Q: What does r2SCAN+U give for U₂(C₂O₄)F₆·2H₂O (space group C2/c, #15)?
A: The distance between the nearest hydrogen and oxygen atoms is 0.98 Å, the distance between the nearest carbon and oxygen atoms is 1.24 Å, the distance between the nearest hydrogen and fluorine atoms is 1.72 Å and the distance between the nearest uranium and fluorine atoms is 2.27 Å.